We ran DD-r2SCAN + one-dimensional multiphonon theory with HSE06 coupling on a Mo-on-Al substitution in 2H-AlN (net spin moment: 2 μB for charge +1, 1 μB for charge 0) (remark: the spin is unsure; a lower electronic state was found; from an extrapolated curve; other routes probably dominate; depends on where the coupling is taken; such values missed their lab check badly, and real capture can be far faster) and found that its direct multiphonon-emission cross section for conduction-band electron capture at 300 K, q = +1 is 7.7e-22 cm².